First-principles data

Within HSE06 on r2SCAN geometries, a Ga atom (bonded to 4 O; 3.79 Å from the defect) at an O vacancy (charge 0; the missing O was bonded to 2 Ga and 1 Zn; nearest metals Zn at 1.6 Å, Ga at 1.8 Å, Ga at 1.8 Å, Zn at 3.2 Å and In at 3.4 Å) in amorphous InGaZnO4 (cooled at 270 K/ps) (remark: such values missed their lab check; a learned potential made the glass) is found to have a nuclear quadrupole coupling constant C_Q of ⁷¹Ga of 8.3 MHz.

Within transition-state theory on r2SCAN+rVV10, the reaction O-[C3H9Si]* + HfCpCl3 → O-Hf(C5H5)Cl2* + [C3H9Si]Cl (HfCpCl3 = trichloro(cyclopentadienyl)hafnium) at a full inhibitor layer of (dimethylamino)trimethylsilane (bound by SiMe3(NMe2) + H* → SiC3H9* + C2H7N; 2.8 per nm²), less one molecule per cell, on amorphous SiO₂ film surface with an areal OH density of 4.1/nm² (1.45 nm² cell, gas at 10 Pa) (remark: not checked against measurements; one patch of a glass that a learned potential made; the slab has a lower form; with estimated vibrations) is found to have a log10 of the first-order pre-exponential factor for reaction of the adsorbed species in s⁻¹ at 250 °C of 12.0 and a log10 k_fwd (k_fwd in s⁻¹, adsorbed reactant) at 250 °C of -5.6.

Within optB88-vdW//rev-vdW-DF2, the reaction NH3* → NH2* + H* on Mo(110) precovered with 6.2 Br per nm² (1.12 nm² cell) (remark: the same calculation in rev-vdW-DF2 missed its lab check on clean surfaces' barriers) is found to have a forward activation barrier from the adsorbed reactant of 1.08 eV, a reverse barrier referenced to the products adsorbed separately of 1.64 eV and a ΔE_TS relative to the clean surface (gas-phase reference for both) of 0.22 eV.

The etch step (*Si)2(*SiH)CF + HF(g) → (*Si)2CHF + *SiHF (HF breaking the C-Si dimer bond; C in place of the reacting Si atom) on H/Si(100)-(2×1) with H-Si-Si-H dimers (1.18 nm² cell) was studied in rev-vdW-DF2//r2SCAN+rVV10 (remark: r2SCAN+rVV10 missed its lab check on barriers), where its energy barrier from the adsorbed reactants to the transition state equals 1.54 eV, its transition-state energy minus the sum of the isolated reactant energies equals 1.26 eV and its backward activation energy E_a,b equals 3.27 eV.

the reaction Ru(EtCp)(dmpd)* + H* → Ru(EtCp)* + Hdmpd* on Ru(0001) (Hdmpd: 2,4-dimethyl-1,3-pentadiene, dmpd: 2,4-dimethylpentadienyl) was studied in harmonic transition-state theory on optB88-vdW//rev-vdW-DF2 (remark: the same calculation in rev-vdW-DF2 missed its lab check on barriers; the path may rise further; only an estimate, as no saddle converged), where its log10 k_b (s⁻¹ per site, unit coverages) at 300 °C equals -15.9.

Within one-shot HSE06 on r2SCAN+rVV10 orbitals and geometries, an isolated slab with 6 metal-atom layers built from bulk P21/c HfO₂ in the (1̄11) orientation (bare, doped with 1 N for O and 1 F for O per 44 Å² cell, dopants in the outermost cation layer) (remark: the same calculation in r2SCAN+rVV10 missed its lab check) is found to have an E_seg relative to the film center (negative favors segregation) of -0.809 eV per N.